First-principles data

## Hf1 Ru1 Zn11 (space group C2/m)
r²SCAN results
ΔEf: -0.12 eV per atom

## Ni1 Sc1 Zn11 (space group C2/m)
r²SCAN results
ΔEf: -0.21 eV per atom

## Cd1 Ir1 O6 Te1 (space group P-31c)
r²SCAN results
ΔEf: -1.07 eV per atom

## YPuO5 (space group C2/c)
r²SCAN results
ΔEf: -2.91 eV per atom